a-Si3N4 with coverages of 4.3 nm⁻² for F and 4.3 nm⁻² for NH, etch step (*N)3SiF + CF4(g) → (*N)2SiF2 + *N(CF3) (CF4 breaking the Si-N back bond), at the Si that starts bonded to F at 1.58, N at 1.73, N at 1.77 and N at 1.80 Å, whose 1.73 Å bond breaks, 1.16 nm² cell
functional: r2SCAN+rVV10
remark: its edge-sharing tetrahedra may be unusually reactive; one patch of a glass that a learned potential made; one site of one small amorphous model; the surface is metastable, as it has a lower form
Δμ_⊥ per cell (initial surface → adsorbed products, outward positive): -0.24 e Å

reaction Sc(Me-amd)3* → Sc(Me-amd)2* + Me-amd* on Al/Sc-terminated Al3Sc(111) precovered with 2.0 Me-amd per nm², 2.03 nm² cell, Me-amd: N,N'-dimethylacetamidinate
functional: rev-vdW-DF2
remark: this method missed its lab check on clean surfaces' barriers; the layer rearranges into a higher form than its reference, and a lower one may exist; it binds differently on the clean surface
ΔE_TS relative to the clean surface (gas-phase reference for both): 2.65 eV

zircon (ZrSiO4), substitutional Sb on the Si site
functional: HSE06
remark: this charge state isn't settled
shortest Sb–O separation, defect charge +1: 1.82 Å
Sb dopant offset from the lattice site at q = +1: 0.00 Å
shortest Sb–O separation, defect charge -1: 1.98 Å
Sb dopant offset from the lattice site at q = -1: 0.52 Å
shortest Sb–O separation, defect charge -3: 1.98 Å
Sb dopant offset from the lattice site at q = -3: 0.68 Å

AlNTi2 (P63/mmc), diffusion of interstitial Cr
functional: RPBE on r2SCAN geometries
remark: not checked against measurements
activation energy for migration within the (001) plane: 0.27 eV
upper bound on the migration barrier for three-dimensional diffusion: 4.87 eV
formation energy of the highest transition state for Cr migration, referenced to bulk Cr: 3.36 eV

cubic diamond (carbon), defect pair of substitutional As and substitutional Mg, charge 0, spin 1/2, about C3v symmetry, nucleus: C with 3 C at 1.52 to 1.53 Å and 1 As at 1.83 Å, 1.83 Å from the atom with the most spin, mean of 3 alike
functional: DD-PBE0 on HSE06 geometries
A_iso(¹³C): 10.7 MHz
¹³C anisotropic hyperfine parameter b (A∥ = a + 2b): 2.77 MHz
net spin within the atom's Voronoi cell: 0.024 electrons

a-In–Ga–Zn–O with cation ratio In:Ga:Zn = 2:1:2, O atom (of a hydroxyl; neighbours Zn at 2.13 Å (which has 5 O), In at 2.21 Å (6 O), Zn at 2.21 Å (5 O); H at 0.965 Å; 0.96 Å from the defect) at interstitial H (charge -1; as a hydroxyl; nearest metals In at 2.7 Å, Zn at 2.7 Å, Zn at 2.7 Å, Ga at 2.9 Å and Zn at 3.0 Å)
functional: HSE06 on r2SCAN geometries
remark: such values missed their lab check; a learned potential made the glass; metals trap two of the electrons, and in HSE06 such forms are almost never as stable as charge +1; includes a lasting rearrangement of the glass
¹⁷O QCC (C_Q): -7.17 MHz
η (EFG): 0.68

amorphous In-Zn mixed oxide with a molar In-to-Zn ratio of 2:1, H on metal at an O vacancy holding two H (charge +2)
functional: HSE06 on r2SCAN geometries
remark: such values missed their lab check, which had only other elements; a learned potential made the glass; some sites include a lasting rearrangement of the glass
arithmetic mean of the ²H C_Q magnitudes at 8 sites: 0.055 MHz
smallest ²H NMR quadrupolar coupling magnitude C_Q in a set of 8 sites: 0.030 MHz
max abs(C_Q) for ²H over 8 sites: 0.069 MHz
1σ width of the distribution of ²H quadrupolar coupling (C_Q) magnitudes over 8 sites: 0.013 MHz
²H NQCC magnitude abs(C_Q), averaged over the 5 sites where it is bonded to 2 In: 0.055 MHz
size of the quadrupole coupling C_Q of ²H, mean over the 3 sites where it's bonded to 1 In and 1 Zn: 0.056 MHz

monoclinic zirconia (P21/c), interstitial N atom, net spin 1 μB at charge 0 and 0 μB at charge -1, in a metastable form at charge 0
functional: r²SCAN
remark: one charge is never the lowest (negative U); such values missed their lab check
relaxation energy in charge state 0, from the equilibrium geometry of charge state -1: 1.31 eV
HR factor, q = 0, starting at the q = -1 geometry: 39
accepting-mode phonon energy ħΩ for charge state 0, along the 0/-1 configuration coordinate: 29 meV
relaxation energy in charge state -1, from the equilibrium geometry of charge state 0: 1.39 eV
HR factor, q = -1, starting at the q = 0 geometry: 34
accepting-mode phonon energy ħΩ for charge state -1, along the 0/-1 configuration coordinate: 37 meV